First-principles data

We ran a collision-limit estimate on PBE0-D3(BJ) with Lindemann falloff on the gas-phase reaction CH3NC(CH3)NCH2 → CH3CNCH3 + CH2N (remark: not checked against measurements) and found that its log10 of the upper-bound rate coefficient in s⁻¹ (300 °C, 100 Pa N2 buffer gas) is -8.6.
When the gas-phase reaction Al(iPr-amd)I2 → Al(CH3)I2 + CH3CH(CH3)NCNCH(CH3)CH3 (iPr-amd: N,N'-diisopropylacetamidinate) is calculated with transition-state theory on CCSD(T)//PBE0-D3(BJ) with Lindemann falloff (remark: the same calculation in ωB97M-V missed its lab check on main-group rates; the saddle lies below the separated products; a bond opens before this saddle, over an unknown barrier), the log10 of the upper-bound rate coefficient in s⁻¹ (300 °C, 100 Pa N2 buffer gas) is -10.0.
We ran a collision-limit estimate on r2SCAN-D4//PBE0-D3(BJ) with Lindemann falloff on the gas-phase reaction IrO2 → IrO + O (remark: not checked against measurements; spin-orbit coupling is treated only roughly) and found that its log10 of the upper-bound rate coefficient in s⁻¹ (300 °C, 100 Pa N2 buffer gas) is -40.0.
When the gas-phase reaction CH3NHCCH → CHCNH + CH3 is calculated with a collision-limit estimate on ωB97M-V//PBE0-D3(BJ) with Lindemann falloff (remark: not checked against measurements), the log10 of the upper-bound rate coefficient in s⁻¹ (300 °C, 100 Pa N2 buffer gas) is -8.0.
When the gas-phase reaction TaI5 → TaI4 + I is calculated with a collision-limit estimate on r2SCAN-D4//PBE0-D3(BJ) with Lindemann falloff (remark: not checked against measurements), the log10 of the upper-bound rate coefficient in s⁻¹ (300 °C, 100 Pa N2 buffer gas) is -0.6.
When the gas-phase reaction CH3CH(CH3)NC(CH3)NC(CH3)CH3 → CH3CHNC(CH3)NC(CH3)CH3 + CH3 is calculated with a collision-limit estimate on r2SCAN-D4//PBE0-D3(BJ) with Lindemann falloff (remark: not checked against measurements), the log10 of the upper-bound rate coefficient in s⁻¹ (300 °C, 100 Pa N2 buffer gas) is -4.9.
We ran a collision-limit estimate on r2SCAN-D4//PBE0-D3(BJ) with Lindemann falloff on the gas-phase reaction WOCl4 → WCl4 + O (remark: not checked against measurements) and found that its log10 of the upper-bound rate coefficient in s⁻¹ (300 °C, 100 Pa N2 buffer gas) is -37.7.
We ran a collision-limit estimate on ωB97M-V//PBE0-D3(BJ) with Lindemann falloff on the gas-phase reaction MoF3 → MoF2 + F (remark: not checked against measurements) and found that its log10 of the upper-bound rate coefficient in s⁻¹ (300 °C, 100 Pa N2 buffer gas) is -34.0.
When the gas-phase reaction AlH2F → AlH2 + F is calculated with a collision-limit estimate on PBE0-D3(BJ) with Lindemann falloff (remark: not checked against measurements), the log10 of the upper-bound rate coefficient in s⁻¹ (300 °C, 100 Pa N2 buffer gas) is -44.4.
When the gas-phase reaction Al(N(CH3)2)Br2 → Al(CH3NCH2)Br2 + H is calculated with a collision-limit estimate on CCSD(T)//PBE0-D3(BJ) with Lindemann falloff (remark: not checked against measurements), the log10 of the upper-bound rate coefficient in s⁻¹ (300 °C, 100 Pa N2 buffer gas) is -17.4.
When the gas-phase reaction SiH3N(C(CH3)(NCH3))(CH3) → SiH3N(C(CH3)(N))(CH3) + CH3 is calculated with a collision-limit estimate on r2SCAN-D4//PBE0-D3(BJ) with Lindemann falloff (remark: not checked against measurements), the log10 of the upper-bound rate coefficient in s⁻¹ (300 °C, 100 Pa N2 buffer gas) is -8.5.
When the gas-phase reaction MoBr4 → MoBr3 + Br is calculated with a collision-limit estimate on ωB97M(2)//PBE0-D3(BJ) with Lindemann falloff (remark: not checked against measurements), the log10 of the upper-bound rate coefficient in s⁻¹ (300 °C, 100 Pa N2 buffer gas) is -9.8.
When the gas-phase reaction BH2OC(CF3)(CHC(CF3)(O)) → BHOC(CF3)(CHC(CF3)(O)) + H is calculated with a collision-limit estimate on ωB97M(2)//PBE0-D3(BJ) with Lindemann falloff (remark: not checked against measurements), the log10 of the upper-bound rate coefficient in s⁻¹ (300 °C, 100 Pa N2 buffer gas) is -1.3.
We ran a collision-limit estimate on ωB97M(2)//PBE0-D3(BJ) with Lindemann falloff on the gas-phase reaction Ru(EtCp)2 → Ru(cyclo[C(CH2)CHCHCHCH])(EtCp) + CH3 (remark: not checked against measurements) and found that its log10 of the upper-bound rate coefficient in s⁻¹ (300 °C, 100 Pa N2 buffer gas) is -11.9.
When the gas-phase reaction Ti(CH3CH(CH3)O)4 → Ti(CH3CH(CH3)O)3 + CH3CH(CH3)O is calculated with a collision-limit estimate on ωB97M(2)//PBE0-D3(BJ) with Lindemann falloff (remark: not checked against measurements), the log10 of the upper-bound rate coefficient in s⁻¹ (300 °C, 100 Pa N2 buffer gas) is -15.1.
We ran a collision-limit estimate on ωB97M(2)//PBE0-D3(BJ) with Lindemann falloff on the gas-phase reaction Zn(C2H5)Cl → ZnCl + C2H5 (remark: not checked against measurements) and found that its log10 of the upper-bound rate coefficient in s⁻¹ (300 °C, 100 Pa N2 buffer gas) is -8.8.
We ran a collision-limit estimate on CCSD(T)//PBE0-D3(BJ) with Lindemann falloff on the gas-phase reaction SiI3N(C(CH3)(NCH3))(CH3) → SiI2N(C(CH3)(NCH3))(CH3) + I (remark: not checked against measurements) and found that its log10 of the upper-bound rate coefficient in s⁻¹ (300 °C, 100 Pa N2 buffer gas) is -7.2.
When the gas-phase reaction CH2CHCCH → CH2CCCH + H is calculated with a collision-limit estimate on PBE0-D3(BJ) with Lindemann falloff (remark: not checked against measurements), the log10 of the upper-bound rate coefficient in s⁻¹ (300 °C, 100 Pa N2 buffer gas) is -18.7.
We ran a collision-limit estimate on r2SCAN-D4//PBE0-D3(BJ) with Lindemann falloff on the gas-phase reaction Al(C2H5)2(CH3O) → Al(C2H5)(CH3O) + C2H5 (remark: not checked against measurements) and found that its log10 of the upper-bound rate coefficient in s⁻¹ (300 °C, 100 Pa N2 buffer gas) is -6.2.
When the gas-phase reaction CH3CH2I → C2H5 + I is calculated with a collision-limit estimate on r2SCAN-D4//PBE0-D3(BJ) with Lindemann falloff (remark: not checked against measurements), the log10 of the upper-bound rate coefficient in s⁻¹ (300 °C, 100 Pa N2 buffer gas) is -4.4.
When the gas-phase reaction Al(iPr-amd)(C2H5)2 → Al(iPr-amd)(C2H5) + C2H5 (iPr-amd: N,N'-diisopropylacetamidinate) is calculated with a collision-limit estimate on ωB97M(2)//PBE0-D3(BJ) with Lindemann falloff (remark: not checked against measurements), the log10 of the upper-bound rate coefficient in s⁻¹ (300 °C, 100 Pa N2 buffer gas) is -11.1.
We ran a collision-limit estimate on ωB97M-V//PBE0-D3(BJ) with Lindemann falloff on the gas-phase reaction Mo(PhMe)2 → Mo(PhMe) + PhMe (remark: not checked against measurements; unsure, as CCSD(T) disagrees) and found that its log10 of the upper-bound rate coefficient in s⁻¹ (300 °C, 100 Pa N2 buffer gas) is -10.2.
When the gas-phase reaction Zn(C2H5)Br → Zn(C2H5) + Br is calculated with a collision-limit estimate on ωB97M-V//PBE0-D3(BJ) with Lindemann falloff (remark: not checked against measurements), the log10 of the upper-bound rate coefficient in s⁻¹ (300 °C, 100 Pa N2 buffer gas) is -18.7.
When the gas-phase reaction AlH(CH3)F → AlH(CH3) + F is calculated with a collision-limit estimate on ωB97M(2)//PBE0-D3(BJ) with Lindemann falloff (remark: not checked against measurements), the log10 of the upper-bound rate coefficient in s⁻¹ (300 °C, 100 Pa N2 buffer gas) is -43.7.
We ran a collision-limit estimate on ωB97M-V//PBE0-D3(BJ) with Lindemann falloff on the gas-phase reaction WCl6 → WCl5 + Cl (remark: not checked against measurements; spin-orbit coupling is treated only roughly) and found that its log10 of the upper-bound rate coefficient in s⁻¹ (300 °C, 100 Pa N2 buffer gas) is 0.5.
When the gas-phase reaction Al(CH3)ClF → Al(CH3)F + Cl is calculated with a collision-limit estimate on ωB97M-V//PBE0-D3(BJ) with Lindemann falloff (remark: not checked against measurements), the log10 of the upper-bound rate coefficient in s⁻¹ (300 °C, 100 Pa N2 buffer gas) is -29.6.
We ran a collision-limit estimate on PBE0-D3(BJ) with Lindemann falloff on the gas-phase reaction Zr(N(CH3)2)4 → Zr(N(CH3)2)3 + N(CH3)2 (remark: not checked against measurements) and found that its log10 of the upper-bound rate coefficient in s⁻¹ (300 °C, 100 Pa N2 buffer gas) is -13.1.
We ran a collision-limit estimate on CCSD(T)//PBE0-D3(BJ) with Lindemann falloff on the gas-phase reaction Mo(CO)6 → Mo(CO)5 + CO (remark: not checked against measurements) and found that its log10 of the upper-bound rate coefficient in s⁻¹ (300 °C, 100 Pa N2 buffer gas) is 4.1.
When the gas-phase reaction Ru(tmm)(CO)3 → Ru(CO)3 + tmm (tmm: trimethylenemethane) is calculated with a collision-limit estimate on r2SCAN-D4//PBE0-D3(BJ) with Lindemann falloff (remark: not checked against measurements; a species has a lower, rearranged form; the products need a change of spin), the log10 of the upper-bound rate coefficient in s⁻¹ (300 °C, 100 Pa N2 buffer gas) is -15.5.
When the gas-phase reaction Ir(CH2CHCH2)(CO)3 → Ir(CO)3 + CH2CHCH2 is calculated with a collision-limit estimate on ωB97M(2)//PBE0-D3(BJ) with Lindemann falloff (remark: not checked against measurements), the log10 of the upper-bound rate coefficient in s⁻¹ (300 °C, 100 Pa N2 buffer gas) is -7.0.
When the gas-phase reaction CF2CCHC(CF2)OH → CF2CCC(CF2)OH + H is calculated with a collision-limit estimate on PBE0-D3(BJ) with Lindemann falloff (remark: not checked against measurements), the log10 of the upper-bound rate coefficient in s⁻¹ (300 °C, 100 Pa N2 buffer gas) is -15.3.
When the gas-phase reaction AlF3 → AlF2 + F is calculated with a collision-limit estimate on PBE0-D3(BJ) with Lindemann falloff (remark: not checked against measurements), the log10 of the upper-bound rate coefficient in s⁻¹ (300 °C, 100 Pa N2 buffer gas) is -42.0.